First-principles data

crystal; symmetry; method; remark; mixing energy relative to TeO3 and SeO3 in the Pnna structure [meV per atom]
TeSeO6; #34; HSE06; doubtful: it includes the strain energy of another functional's geometry; 4.131